Computed values

amorphous HfO2 with 6.7 OH per 100 Å² of surface, reaction [C6H6N]* + Hf(NO3)4 → NO3* + [C6H6N]Hf(NO3)3 at a full inhibitor layer of aniline (bound by aniline + OH* → C6H6N* + H2O; 4.2 per nm²), less one molecule per cell,, 1.19 nm² supercell, gas pressure 10 Pa by transition-state theory on rev-vdW-DF2//r2SCAN+rVV10 (remark: not checked against measurements; from a constrained structure, not a true saddle; in the adsorbed product the ligand only bridges to the surface; one patch of a glass that a learned potential made; with estimated vibrations) => log10 of the net rate per site in s⁻¹, ignoring competing reactions (150 °C) -9.6, log10 of the net rate per site in s⁻¹, ignoring competing reactions (250 °C) -8.5, log10 of the net rate per site in s⁻¹, ignoring competing reactions (350 °C) -7.7
TiN(111) with a full layer of O in the places of the next N, and H on one O in three, carrying the product of O-H* + WCl5 → O-WCl4* + HCl, reaction WCl4* + H2 → WHCl3* + HCl, in-plane cell area 0.93 nm² by RPBE//r2SCAN+rVV10 (remark: not checked against measurements; the precursor's own reaction is doubtful) => reaction energy (from the separated reactants to the adsorbed products) 1.13 eV, reaction energy (from the separated reactants to the separated products) 0.87 eV, desorption energy of the gaseous product -0.25 eV
clean (110) surface of tungsten, reaction Si(OH)(OtBu)3 → Si(OtBu)3* + OH* (Si(OH)(OtBu)3 = tris(tert-butoxy)(hydroxy)silane) at a full inhibitor layer of (dimethylamino)trimethylsilane (bound by SiMe3(NMe2) → SiC5H14N* + ½ H2; 2.0 per nm²), in-plane cell area 1.48 nm² by r2SCAN+rVV10 (remark: an unconfirmed saddle; its electronic state is in doubt) => Bader charge of the reacting W atom at the transition state 0.29 e, Bader charge of the reacting Si atom at the transition state 2.65 e, Bader charge of the reacting O atom at the transition state -1.20 e
bare cubic TaN(100), distorted, reaction Hf(NMe2)4 → Hf(NMe2)3* + NMe2* (Hf(NMe2)4 = tetrakis(dimethylamido)hafnium) at a full inhibitor layer of (dimethylamino)trimethylsilane (bound by SiMe3(NMe2) → SiC5H14N* + ½ H2; 1.9 per nm²), 1.54 nm² supercell, gas pressure 10 Pa by transition-state theory on rev-vdW-DF2//r2SCAN+rVV10 (remark: not checked against measurements; from a constrained structure, not a true saddle; its electronic state is in doubt; the ideal slab's distortion is peculiar to this cell; the product can fall back, so it assumes a further step that takes 1 s; the top is only an upper limit; the top may be a constrained point on the way into the layer; the top of the way in, as none of the reaction's own was located; with estimated vibrations) => log10 of the net rate per site in s⁻¹, ignoring competing reactions (150 °C) -20.6, log10 of the net rate per site in s⁻¹, ignoring competing reactions (250 °C) -20.9, log10 of the net rate per site in s⁻¹, ignoring competing reactions (350 °C) -21.1
clean (110) surface of molybdenum, reaction [C8H17O3P]H* + MoO2Cl2 → [C8H17O3P]MoOCl2(OH)* at a full inhibitor layer of octylphosphonic acid (bound by OctPO3H2 → PC8H18O3* + ½ H2; 5.9 per nm²), less one molecule per cell,, 1.54 nm² supercell, gas pressure 10 Pa by transition-state theory on optB88-vdW//r2SCAN+rVV10 (remark: not checked against measurements; an unconfirmed saddle; other bonds change too; the reference layer relaxed to a lower form; with estimated vibrations) => log10 of the rate constant of the reaction from the adsorbed state in s⁻¹ (400 °C) 3.4
bare Cu(111), reaction Ru(tmm)(CO)3 → Ru(tmm)(CO)2* + CO* (Ru(tmm)(CO)3 = tricarbonyl(trimethylenemethane)ruthenium) at a full inhibitor layer of octylphosphonic acid (bound by OctPO3H2 → PC8H18O3* + ½ H2; 5.4 per nm²), less one molecule per cell,, 1.48 nm² cell, gas at 10 Pa by transition-state theory on optB88-vdW//r2SCAN+rVV10 (remark: not checked against measurements; a structure isn't fully relaxed; a surface atom is drawn up, over an unknown barrier; from a constrained structure, not a true saddle; the final products' energy is unknown; the inhibitors move aside, over an unknown barrier; the reference layer relaxed to a lower form; with estimated vibrations) => log10 of the net rate per site in s⁻¹, ignoring competing reactions (150 °C) -39.7, log10 of the net rate per site in s⁻¹, ignoring competing reactions (250 °C) -32.3, log10 of the net rate per site in s⁻¹, ignoring competing reactions (350 °C) -27.3
amorphous SiO2 with 4.1 OH per 100 Å² of surface, bis(1-dimethylamino-2-propoxo)nickel adsorbed, 1.45 nm² supercell, gas pressure 10 Pa by transition-state theory on ωB97M-V//r2SCAN+rVV10 (remark: not checked against measurements; one patch of a glass that a learned potential made; the slab has a lower form) => log10 of the equilibrium fractional coverage by the intact molecule, ignoring reactions (250 °C) 0.0
amorphous Si3N4 with surface densities of 4.3 NH2 and 4.3 NH per nm², reaction [C8H17O3P]H* + HfCp(NMe2)3 → [C8H17O3P]Hf(C5H5)(NMe2)2* + HNMe2 (HfCp(NMe2)3 = (cyclopentadienyl)tris(dimethylamido)hafnium) at a full inhibitor layer of octylphosphonic acid (bound by OctPO3H2 + NH2* → PC8H18O3* + NH3; 4.3 per nm²), less one molecule per cell,, in-plane cell area 1.16 nm² by HSE06-D3(BJ)//r2SCAN+rVV10 (remark: not checked against measurements; its edge-sharing tetrahedra may be unusually reactive; one patch of a glass that a learned potential made; the reference layer relaxed to a lower form; the slab has a lower form) => transition-state energy (relative to the separated reactants) 1.16 eV, activation barrier (from the adsorbed state) 1.85 eV, reaction energy (from the separated reactants to the adsorbed products) -0.50 eV, reaction energy (from the separated reactants to the separated products) 0.27 eV